Q: What does r²SCAN+rVV10 give for a shorted capacitor of tetragonal (P4mm) PbTiO3 (001) between SrO-ended SrRuO3(001) electrodes (17 cation planes thick, ending in TiO2, cubic perovskite SrRuO3 strained to fit the film, abrupt single-domain model, planes counted from the interface that the polarization points away from) (remark: not checked against measurements)?
A: The out-of-plane polar cation-anion offset in cation plane 7 is 0.17 Å, the out-of-plane polar cation-anion offset in cation plane 8 is 0.19 Å, the out-of-plane polar cation-anion offset in cation plane 9 is 0.17 Å, the out-of-plane polar cation-anion offset in cation plane 10 is 0.19 Å, the out-of-plane polar cation-anion offset in cation plane 11 is 0.17 Å and the out-of-plane polar cation-anion offset in cation plane 12 is 0.19 Å.

Q: What does r²SCAN+rVV10 give for a short-circuited Pt(111)/wurtzite Al0.67Sc0.33N(0001)/Pt(111) capacitor (16 cation monolayers, alloy ordered with zigzag chains of the minor cation, misfit taken up by straining the fcc Pt, atomically abrupt interfaces, no domain walls, numbering starts at the interface with negative polarization charge) (remark: not checked against measurements)?
A: The out-of-plane polar cation-anion offset in cation plane 7 is 0.51 Å, the out-of-plane polar cation-anion offset in cation plane 8 is 0.51 Å, the out-of-plane polar cation-anion offset in cation plane 9 is 0.51 Å, the out-of-plane polar cation-anion offset in cation plane 10 is 0.51 Å, the out-of-plane polar cation-anion offset in cation plane 11 is 0.51 Å and the out-of-plane polar cation-anion offset in cation plane 12 is 0.51 Å.